First-principles data

compound & theory & interface energy [J m⁻²] \\
\hline
Ca deposited on Cd$_2$SeTe(001) & DFT (r2SCAN) & -4.65 \\
NiGe deposited on GaSb(100) & DFT (r2SCAN) & 0.85 \\